DFT results

PBE+D3(BJ) predicts that VSnTe4 in P3m1 (no spin) has a lattice constant a of 3.798 Å, a lattice constant c of 13.01 Å, a density of 6.947 g/cm³ and a mean distance to the nearest neighbour of 2.827 Å.
DFT-PBEsol predicts that ordered Sn0.5Ge0.5O2 in Cmmm, No. 65 (+2.4% strain applied along the [010] axis) has a lattice constant a of 6.476 Å, a lattice constant b of 6.718 Å, a lattice constant c of 3.032 Å, a density of 6.428 g/cm³, a mean distance to the nearest neighbour of 1.938 Å and a shortest distance from Ge to its first shell of neighbours of 1.901 Å.
DFT-PBEsol gives ordered BaZr0.5Ti0.5O3 in P4/mmm, No. 123 (+3% strain applied along the [110] axis) a lattice constant a of 5.824 Å, a lattice constant c of 4.076 Å, a density of 6.126 g/cm³, a mean distance to the nearest neighbour of 2.181 Å, a shortest distance from Ti to its first shell of neighbours of 1.956 Å and a longest distance from Ti to its first shell of neighbours of 2.043 Å.
DFT-r2SCAN predicts that TaNbO5 in P2/m, No. 10 (-0.5% biaxial strain parallel to (100)) has a lattice constant a of 6.242 Å, a lattice constant b of 3.768 Å, a lattice constant c of 7.304 Å, a density of 6.840 g/cm³, a mean distance to the nearest neighbour of 1.946 Å and a shortest distance from O to its first shell of neighbours of 1.916 Å.
DFT-PBEsol predicts that Li2TaNbO6 in Amm2 (+1.5% biaxial strain in the (100) plane) has a lattice constant a of 5.587 Å, a lattice constant b of 6.661 Å, a lattice constant c of 7.652 Å, a density of 4.475 g/cm³, a mean distance to the nearest neighbour of 1.902 Å and a shortest distance from Nb to its first shell of neighbours of 1.782 Å.
DFT-PBEsol gives 2H-carborundum in P6_3mc, No. 186 (-2% biaxial strain parallel to (0001)) a lattice constant a of 3.016 Å, a lattice constant c of 5.072 Å, a density of 3.333 g/cm³, a mean distance to the nearest neighbour of 1.857 Å, a shortest distance from Si to its first shell of neighbours of 1.857 Å and a longest distance from Si to its first shell of neighbours of 1.891 Å. When unstrained SiC (α (2H), P63mc) is measured, the density is 3.18 g/cm³ (single crystal, whiskers). When unstrained SiC (α, hexagonal, P63mc) is measured, a = 3.082, c = 5.039 Å.
DFT-PBE gives HfTa in Cmmm a lattice constant a of 3.416 Å, a lattice constant b of 4.809 Å, a lattice constant c of 4.862 Å, a density of 14.95 g/cm³ and a mean distance to the nearest neighbour of 2.949 Å.
DFT-PBE gives Ni8As6BiSb in Fmm2, No. 42 (-1.5% strain applied along the [001] axis) a lattice constant a of 7.518 Å, a lattice constant b of 10.29 Å, a lattice constant c of 12.89 Å, a density of 8.332 g/cm³, a mean distance to the nearest neighbour of 2.449 Å and a shortest distance from Sb to its first shell of neighbours of 2.541 Å.